At the r²SCAN level, orthorhombic LuCuZnAs<sub>2</sub> (100) (Pnma) shows a specific surface energy of 0.70 J m⁻².
According to r²SCAN+rVV10, cubic KBaHgAs (F-43m) has a magnetization M of 0.00 μ_B/atom.